At the r2SCAN level, an In atom (neighbours O at 2.09, 2.17, 2.25, 2.26 and 2.50 Å; nearest metal Zn at 3.22 Å; 2.15 Å from the defect) with the most spin in its sphere at an O vacancy with one H 4.1 Å away (charge 0; as H on metal; the missing O was bonded to 2 In, 1 Ga and 1 Zn; the metals nearest to the vacant site are In at 1.9 Å, In at 2.1 Å, Zn at 2.2 Å, Ga at 3.3 Å and Ga at 3.4 Å) in am-InGaZnO4 (remark: not checked against measurements; a learned potential made the glass; it may ionize in a larger cell; this method's Ga and In couplings were 30 to 70% too small in two measured radicals; the isotropic part lacks core polarization; this form is never the stable one in HSE06) shows a ¹¹⁵In hyperfine tensor average (Axx + Ayy + Azz)/3 of 3571 MHz, a principal ¹¹⁵In hyperfine coupling constant of least magnitude of 3493 MHz, an intermediate-magnitude principal value of the ¹¹⁵In hyperfine tensor of 3494 MHz and a principal value of A(¹¹⁵In) with the largest magnitude of 3725 MHz.